First-principles data

Crystal & System & Functional & Result \\
\hline
reactant complex of the gas-phase protolysis Ru(Me-amd)2(CO)2 + (CH3)2NNH2 → Ru(CH3N(CH3)NH)(Me-amd)(CO)2 + HMe-amd & singlet; HMe-amd: N,N'-dimethylacetamidine, Me-amd: N,N'-dimethylacetamidinate & ωB97X-D3(BJ) & r_H–N (bond formed during the reaction) 1.58 Å; H–N Mayer BO (bond made in the reaction) 0.19 \\
transition state of the gas-phase reaction MoCp2 + cyclo[NHSiH2NHSiH2] → MoH(cyclo[NSiH2NHSiH2])Cp2 & singlet path; second reactant: a molecular model of a silazane ring of two Si; surface modeled: silicon nitride & ωB97X-D3(BJ) & distance between the H and N atoms of the bond being broken 1.30 Å; H-N Mayer bond order (breaking bond) 0.36; length of the developing molybdenum–hydrogen bond 1.73 Å; Mayer bond order of the developing molybdenum–hydrogen bond 0.52; length of the developing molybdenum–nitrogen bond 2.20 Å; Mayer bond order of the developing molybdenum–nitrogen bond 0.39 \\
transition state of the gas-phase reaction Mo(MeCp)(CO)(NO) + Si(NH2)(OSiH3)3 → MoH(NHSi(OSiH3)3)(MeCp)(CO)(NO) & singlet path; second reactant: a molecular model of an amino group on oxide; surface modeled: silicon oxynitride & ωB97X-D3(BJ) & distance between the H and N atoms of the bond being broken 1.53 Å; H-N Mayer bond order (breaking bond) 0.17; length of the developing molybdenum–hydrogen bond 1.72 Å; Mayer bond order of the developing molybdenum–hydrogen bond 0.55; length of the developing molybdenum–nitrogen bond 2.17 Å; Mayer bond order of the developing molybdenum–nitrogen bond 0.55 \\
the transition state of the gas-phase protolysis SiH3N(CH3)2 + (CH3)2NNH2 → SiH3NHN(CH3)2 + HN(CH3)2 & singlet path & ωB97X-D3(BJ) & length of the developing hydrogen–nitrogen bond 1.24 Å; Mayer bond order of the developing hydrogen–nitrogen bond 0.51 \\
the reactant complex of the gas-phase protolysis Ta((CH3)3CN)(N(CH3)2)3 + (CH3)2NNH2 → Ta(CH3N(CH3)NH)((CH3)3CN)(N(CH3)2)2 + HN(CH3)2 & singlet & ωB97X-D3(BJ) & r_H–N (bond formed during the reaction) 2.41 Å; H–N Mayer BO (bond made in the reaction) 0.00 \\
the transition state of the gas-phase protolysis Nb(N(CH3)2)5 + N2H4 → Nb(N(CH3)2)4(NH2NH) + HN(CH3)2 & singlet path & ωB97X-D3(BJ) & length of the developing hydrogen–nitrogen bond 1.30 Å; Mayer bond order of the developing hydrogen–nitrogen bond 0.44 \\